alpha-Al2O3 in R-3c, vacancy of O, charge -1, spin 1/2, about C1 symmetry, nucleus: Al with 5 O at 1.83 to 2.05 Å, 3.61 Å from the atom with the most spin
functional: PBEsol on HSE06 geometries
remark: this charge is never the stable one; the isotropic part lacks core polarization
isotropic ²⁷Al hyperfine coupling a: 523 MHz
axial ²⁷Al hyperfine coupling b (A∥ = a + 2b): 19.6 MHz